compound & symmetry & functional & formation energy [eV/atom] \\
\hline
CsRbCr$_{2}$Br$_{6}$ & Pc, #7 & r²SCAN+rVV10 & -1.43 \\